| crystal | space group | system | lab value | method | remark | result |
|---|---|---|---|---|---|---|
| Ta6Nb5 | C2/m | (001) surface, 6.2 Å film | - | HSE06 | - | density of states N(E) averaged over approximately EF ± 0.2 eV 0.820 states/eV per atom |
| trigonal Cu2AgPd3 (10-10) | P-3m1 | 9.4 Å film | - | TM | doubtful | vacuum work function 4.82 eV |
| tetragonal RbCl2F (1 1 0) | P4/mmm | 11.2 Å film | - | r2SCAN | - | conduction band minimum below the vacuum level 3.67 eV |
| ScBiTe3 | - | neutral Sc-on-Bi antisite in a sheet, 35-atom cell | - | HISS | - | theoretical widest DOS gap near the Fermi level EF 2.097 eV; theoretical gap between the highest occupied and lowest unoccupied levels 2.097 eV |
| tetragonal Rh2NiCr | P4/mmm | - | - | r2SCAN | doubtful | theoretical band gap 0.00 eV |
| PdNiSn2 | P-3m1 | (11-20) surface, 8.0 Å film | - | MACE-MPA-0 (machine-learned potential) | - | γ_surf 0.96 J m⁻² |
| orthorhombic Al5GaAs6 | Pmm2 | neutral Ga-on-Al antisite defect (site 3 of 3), 24-atom cell, from the pure elements | - | LDA | doubtful: it includes the strain energy of another functional's geometry | ΔEf 0.33 eV |
| Ta4VMoC4 | P-1 | - | - | BLYP | - | density of states N(E) averaged over approximately EF ± 0.4 eV 0.571 states/eV per atom |
| tetragonal CuPtW | P4/nmm | - | - | PBEsol | without LO-TO splitting | highest Γ-point phonon frequency 236 cm^-1 |
| Ti4Nb3WCu4 | I4mm | - | - | PET-OMat-S (machine-learned potential) | - | modulus of rigidity (Hill average) 44.19 GPa; E_Hill 120.3 GPa; highest phonon frequency at q = 0 for the cell used in the calculation 257.4 cm^-1; mixing energy relative to TiWCu and TiNbCu in the P4/nmm structure 2.083 meV per atom; VRH Poisson's ratio 0.361; aggregate compressional wave velocity VP 5.006 km/s |
| Hf2PtNiSi2 | R3m | - | - | MACE-MPA-0 (machine-learned potential) | - | C44 63.78 GPa; VRH Poisson's ratio 0.329; aggregate compressional wave velocity VP 4.917 km/s; transverse acoustic velocity vT in polycrystalline form 2.482 km/s; θD from elastic constants 319.6 K |
| orthorhombic ReUB4 (0 1 0) | Cmmm | 4.6 Å film | - | MS1 | - | vacuum work function 3.22 eV |
| tetragonal Ni2Sc3Mg | P4/mmm | - | - | SCAN+rVV10 | - | density of states N(E) averaged over approximately EF ± 0.4 eV 0.716 states/eV per atom |
| monoclinic Al3Ga8 | C2/m | - | - | PET-OMAD-S (machine-learned potential) | doubtful: it relaxed to a cell whose proportions differ from the given one's by over 8% | modulus of rigidity (Hill average) 6.67 GPa; E_Hill 19.31 GPa; VRH Poisson's ratio 0.447; aggregate compressional wave velocity VP 3.517 km/s; transverse acoustic velocity vT in polycrystalline form 1.089 km/s; θD from elastic constants 143.2 K |
| KSnH | P21/m | - | - | sX-LDA | - | theoretical direct band gap 0.521 eV; directionally averaged hole effective mass (harmonic mean) 0.377 m₀ |
| orthorhombic MoNi2Ge3 | Pmc2_1 | substitutional Bi on the Ge site (next to 4 Mo and 2 Ni), 1 in 12 | - | MS1 | - | density of states N(E) averaged over approximately EF ± 0.4 eV 0.342 states/eV per atom |
| tetragonal AlY2MgN | P4/mmm | - | - | HSEsol | - | density of states N(E) averaged over approximately EF ± 0.4 eV 0.135 states/eV per atom |
| 1T-tin(IV) sulfide | - | - | a = 3.647, c = 5.899 Å (2H), density 4.5 g/cm³ (288 to 298 K) | r2SCAN+D3(BJ) | - | lattice parameter along the a axis 3.658 angstrom; unit-cell edge length c 5.945 angstrom; density 4.406 g/cm³; mean nearest-neighbour distance 2.569 angstrom; average interlayer distance d 5.945 angstrom |
| hexagonal Zn3PdY3Si2 (10-10) | P-62m | 11.7 Å film | - | LDA | doubtful: it includes the strain energy of another functional's geometry | γ_surf 1.62 J m⁻² |
| tetragonal tungsten hemiboride (1 0 1) | I4/mcm | 9.0 Å film | - | r2SCAN | - | vacuum work function 4.34 eV |
| cubic PdSbF6 (0 0 1) | Fm-3m | 8.3 Å film | - | HSE06 | doubtful: it includes the strain energy of another functional's geometry | γ_surf -0.10 J m⁻² |
| Sn3O4 | P21/c | Se substituting for Sn (6-fold site), 1 in 12 | - | MACE-MPA-0 (machine-learned potential) | doubtful: it includes the strain energy of another functional's geometry | energy of substitution 3.88 eV |
| CsRb3Sr4Sb4 | I4mm | - | - | HSE06 | - | formation energy -0.89 eV/atom |
| trigonal MoNb4CN4 | P3m1 | substitutional vanadium on the Nb site (site 2 of 4), 1 in 16 | - | r2SCAN | - | lattice parameter along the a axis 2.937 angstrom; unit-cell edge length c 14.29 angstrom; average nearest-neighbor distance at the 6-coordinate dopant site 2.181 angstrom; relative change in volume per atom -0.973 % |
| triclinic Hg3Cd3S5Se | P1 | neutral S self-interstitial, 36-atom cell, from the pure elements | - | PET-MAD-S 1.6+D3(BJ) (machine-learned potential) | - | ΔEf 1.17 eV |
| cubic Al2NiPt (1 1 0) | Fm-3m | 8.4 Å film | - | PBEsol | - | γ_surf 1.47 J m⁻² |
| tetragonal Al3FeMn2 | P4/mmm | substitutional Pb on the Al site (13-fold site), 1 in 12 | - | HSE06 | doubtful: it includes the strain energy of another functional's geometry | energy of substitution 2.38 eV |
| monoclinic Ga2InTe2Se | Cm | isolated sheet, 1 layer | - | TASK | - | directionally averaged hole effective mass (harmonic mean) 0.504 m₀ |
| SrAg2Al2 | P4/nmm | (110) surface, 8.8 Å film | - | HSE06 | - | vacuum work function 3.71 eV |
| tetragonal ZnAuYLa | P4mm | neutral Au-on-Y antisite defect, 32-atom cell, from the pure elements | - | r2SCAN+SOC | doubtful: it includes the strain energy of another functional's geometry | ΔEf 0.74 eV |
| triclinic ZrS2I2 | P-1 | - | - | HSE06+D3(BJ) | - | theoretical widest DOS gap near the Fermi level EF 2.073 eV; theoretical gap between the highest occupied and lowest unoccupied levels 2.073 eV |
| tetragonal BaFe2As2 | I4/mmm | La substituting for Ba, 1 in 5 | - | PBEsol | - | density of states N(E) averaged over approximately EF ± 0.4 eV 0.812 states/eV per atom |